YAs₂O₄Cl [Amm2] | r2SCAN+rVV10 | pressure coefficient of the mean refractive index: 17.23 10⁻³ per GPa | largest stress-optical coefficient: 24.03 per TPa | largest longitudinal-mode acousto-optic figure of merit: 16.46 10⁻¹⁵ s³/kg | highest value of the Brillouin figure n⁷p²/(ρv): 734 10⁻⁹ m² s/kg
SrHI [P4/nmm] | r2SCAN+rVV10 | pressure coefficient of the mean refractive index: 61.83 10⁻³ per GPa | largest stress-optical coefficient: 46.23 per TPa | largest longitudinal-mode acousto-optic figure of merit: 207.5 10⁻¹⁵ s³/kg | highest value of the Brillouin figure n⁷p²/(ρv): 632 10⁻⁹ m² s/kg
K₃Ag₃P₂ [R3̄m] | r2SCAN+rVV10 | pressure coefficient of the mean refractive index: 43.29 10⁻³ per GPa | largest stress-optical coefficient: 78.2 per TPa | largest longitudinal-mode acousto-optic figure of merit: 156.9 10⁻¹⁵ s³/kg | highest value of the Brillouin figure n⁷p²/(ρv): 1530.3 10⁻⁹ m² s/kg
CsBaScBr6 [P21] | r2SCAN+rVV10 | pressure coefficient of the mean refractive index: 70.37 10⁻³ per GPa | largest stress-optical coefficient: 18.76 per TPa | largest longitudinal-mode acousto-optic figure of merit: 102 10⁻¹⁵ s³/kg | highest value of the Brillouin figure n⁷p²/(ρv): 618.8 10⁻⁹ m² s/kg
Na₂ZnBr₄ [Pnma] | r2SCAN+rVV10 | pressure coefficient of the mean refractive index: 27.54 10⁻³ per GPa | largest stress-optical coefficient: 7.6 per TPa | largest longitudinal-mode acousto-optic figure of merit: 23.64 10⁻¹⁵ s³/kg | highest value of the Brillouin figure n⁷p²/(ρv): 194.6 10⁻⁹ m² s/kg
YAc₃Nb₄O₁₆ [P4̄] | r2SCAN+rVV10 | pressure coefficient of the mean refractive index: 4.74 10⁻³ per GPa | largest stress-optical coefficient: 15.9 per TPa | largest longitudinal-mode acousto-optic figure of merit: 2.46 10⁻¹⁵ s³/kg | highest value of the Brillouin figure n⁷p²/(ρv): 122.4 10⁻⁹ m² s/kg
PNS [I2₁2₁2₁] | r2SCAN+rVV10 | pressure coefficient of the mean refractive index: 16.71 10⁻³ per GPa | largest stress-optical coefficient: 28.27 per TPa | largest longitudinal-mode acousto-optic figure of merit: 16.9 10⁻¹⁵ s³/kg | highest value of the Brillouin figure n⁷p²/(ρv): 1071.3 10⁻⁹ m² s/kg
CaPbClF₃ [P4/nmm] | r2SCAN+rVV10 | pressure coefficient of the mean refractive index: 7.24 10⁻³ per GPa | largest stress-optical coefficient: 5.9 per TPa | largest longitudinal-mode acousto-optic figure of merit: 4.05 10⁻¹⁵ s³/kg | highest value of the Brillouin figure n⁷p²/(ρv): 107.6 10⁻⁹ m² s/kg
Na₂HgO₂ [I4/mmm] | r²SCAN | pressure coefficient of the mean refractive index: 10.84 10⁻³ per GPa | largest stress-optical coefficient: 11.96 per TPa | largest longitudinal-mode acousto-optic figure of merit: 14.09 10⁻¹⁵ s³/kg | highest value of the Brillouin figure n⁷p²/(ρv): 256.3 10⁻⁹ m² s/kg
CsRbSe [P4/nmm] | GGA-PBEsol | pressure coefficient of the mean refractive index: 25.64 10⁻³ per GPa | largest stress-optical coefficient: 16.94 per TPa | largest longitudinal-mode acousto-optic figure of merit: 17.61 10⁻¹⁵ s³/kg | highest value of the Brillouin figure n⁷p²/(ρv): 147.4 10⁻⁹ m² s/kg
Sr₂NI [R3̄m] | r2SCAN+rVV10 | pressure coefficient of the mean refractive index: 9.12 10⁻³ per GPa | largest stress-optical coefficient: 8.4 per TPa | largest longitudinal-mode acousto-optic figure of merit: 3.66 10⁻¹⁵ s³/kg | highest value of the Brillouin figure n⁷p²/(ρv): 172 10⁻⁹ m² s/kg
CsCaI₃ [Pm3̄m] | r2SCAN+rVV10 | pressure coefficient of the mean refractive index: 31.75 10⁻³ per GPa | largest stress-optical coefficient: 5.1 per TPa | largest longitudinal-mode acousto-optic figure of merit: 19.93 10⁻¹⁵ s³/kg | highest value of the Brillouin figure n⁷p²/(ρv): 248.7 10⁻⁹ m² s/kg
pyrite-type ZnS₂ | r2SCAN+rVV10 | pressure coefficient of the mean refractive index: 7.64 10⁻³ per GPa | largest stress-optical coefficient: 9.94 per TPa | largest longitudinal-mode acousto-optic figure of merit: 6.26 10⁻¹⁵ s³/kg | highest value of the Brillouin figure n⁷p²/(ρv): 328 10⁻⁹ m² s/kg
Na₂InGaTe₄ [I4̄] | r2SCAN+rVV10 | pressure coefficient of the mean refractive index: 38.74 10⁻³ per GPa | largest longitudinal-mode acousto-optic figure of merit: 73.34 10⁻¹⁵ s³/kg | highest value of the Brillouin figure n⁷p²/(ρv): 755 10⁻⁹ m² s/kg
BiIO₄ [C222₁] | r2SCAN+rVV10 | pressure coefficient of the mean refractive index: 14.15 10⁻³ per GPa | largest longitudinal-mode acousto-optic figure of merit: 20.67 10⁻¹⁵ s³/kg | highest value of the Brillouin figure n⁷p²/(ρv): 764.3 10⁻⁹ m² s/kg
CsCl-type TlBr [Pm-3m] | r2SCAN+rVV10 | pressure coefficient of the mean refractive index: 44.25 10⁻³ per GPa | largest stress-optical coefficient: 83.78 per TPa | largest longitudinal-mode acousto-optic figure of merit: 234 10⁻¹⁵ s³/kg